Simulation summary

amorphous InGaZnO4 of low density (4.75 g/cm³), Ga atom (bonded to 4 O; 3.72 Å from the defect) at an O vacancy holding two H (charge 0; as two H on metals; the missing O was bonded to 2 In, 1 Ga and 1 Zn; nearest metals In at 2.0 Å, Ga at 2.3 Å, In at 2.5 Å, Zn at 2.5 Å and Zn at 3.4 Å)
functional: r2SCAN
remark: not checked against measurements; a learned potential made the glass; with the core hole its sign may differ
Ga 1s binding energy shift in the initial-state approximation, relative to the Ga mean in the pristine film: 0.26 eV
initial-state Ga 1s core-level binding energy shift relative to the same atom in the defect-free structure: -0.15 eV

amorphous GaZnO_x (Ga/Zn = 5/1), Ga atom (bonded to 5 O; 3.58 Å from the defect) at an O vacancy holding one H (charge -1; as H on metal; the missing O was bonded to 3 Ga; nearest metals Ga at 1.6 Å, Ga at 1.8 Å, Ga at 2.1 Å, Ga at 3.4 Å and Ga at 3.4 Å)
functional: r2SCAN
remark: not checked against measurements; a learned potential made the glass; metals trap two of the electrons, and in HSE06 such forms are almost never as stable as charge +1; without the cell's charged background, about 0.2 eV higher per unit of positive charge; with the core hole its sign may differ
Ga 1s binding energy shift in the initial-state approximation, relative to the Ga mean in the pristine film: -0.25 eV
initial-state Ga 1s core-level binding energy shift relative to the same atom in the defect-free structure: 0.00 eV